DFT (PBEsol) run on Cr2Hf2C3 [R3m], Sc substituting for Hf (3-fold site), 25% Sc (remark: doubtful: the result may have an error that comes from the set-up or the analysis) finished: spin polarisation of the electronic states near the Fermi level = -22.81 %, total spin moment m_s of the cell = 0.691 Bohr magnetons
DFT (r2SCAN) run on Cu2 Pd5 Sb1 [Fmmm], neutral Pd vacancy defect (site 1 of 3), calculated in a cell of 32 atoms finished: density of electronic states g(E) within roughly 0.4 eV on either side of the Fermi level = 0.489 states/eV per atom
DFT (r2SCAN) run on Co5Ge3 [P63/mcm], (10-11) surface, 3.7 Å film finished: nearest-neighbor distance averaged over all atoms = 2.339 Å, film thickness (nucleus to nucleus) = 3.025 Å, shortest interatomic distance = 2.287 Å
TASK run on Al4 Ga1 In1 P6 [P3m1], neutral In-on-P antisite (site 5 of 6), calculated in a cell of 36 atoms finished: highest spin magnetic moment among all atomic sites = 0.415 Bohr magnetons
DFT (PBEsol) run on Au1 Co1 O2 [P6₃/mmc], neutral Co vacancy defect, calculated in a cell of 32 atoms (remark: doubtful: the moment doesn't fit the electron count, so bands are partly filled on this k-mesh) finished: total spin moment m_s of the cell = 1.348 Bohr magnetons, highest spin magnetic moment among all atomic sites = 0.312 Bohr magnetons
PBEsol+DMFT run on Fe1 Pt5 Zn4(1 1 0) slab [P4/mmm], 4.0 Å slab finished: maximum dynamically screened moment of a d shell in the paramagnetic state = 2.862 Bohr magnetons, max. instantaneous d moment = 2.975 Bohr magnetons
DFT (r2SCAN) run on Pd3 Sr2 [C2/c], Ba on the Sr site, site fraction 1/12 finished: substitutional energy = 0.10 eV
r2SCAN+D3(BJ) run on V4GaC3 [P63/mmc] finished: heat of formation = -0.65 eV atom⁻¹
BEEF-vdW run on Al4 Co5 In1(1 1 0) slab [P4/mmm], 6.0 Å slab (remark: doubtful: it includes the strain energy of another functional's geometry) finished: E_surf = 1.98 J/m²
DFT (PBEsol) run on Ta1 W7 [P-4m2], Zr on the Ta site, site fraction 1/4 finished: density of electronic states g(E) within roughly 0.4 eV on either side of the Fermi level = 0.546 states/eV per atom
r2SCAN+rVV10 run on Mg3HfAu4 [P4/mmm], Cd substituting for Mg (site 1 of 2), 1 in 12 finished: density of electronic states g(E) within roughly 0.4 eV on either side of the Fermi level = 0.432 states/eV per atom
DFT (r2SCAN) run on CrHg5O6 [C2/c], neutral Hg vacancy (site 2 of 3), 24-atom cell, from the pure elements finished: ΔE_f = 1.54 eV